| compound | space group | functional | result |
|---|---|---|---|
| Li4NiGeO6 | #5 | r2SCAN+U | E_hull 0.0 meV/atom; density 4.34 g/cm³ |
| Sr2NiRh3Sb4 | #115 | r²SCAN | hyperbolic spectral bandwidth Δ(ħω) 0.00 eV; average interband ε₂ between 800 and 2500 nm 31 |
| GdTa3O9 | #62 | r²SCAN | oxygen 2p occupation number per atom 4.9; occupied O 2p band centre relative to the VBM -2.74 eV |
| RuAl8 | #139 | r²SCAN | mean Bader effective charge QB of Ru -3.77 e; mean Bader effective charge QB of Al 0.47 e |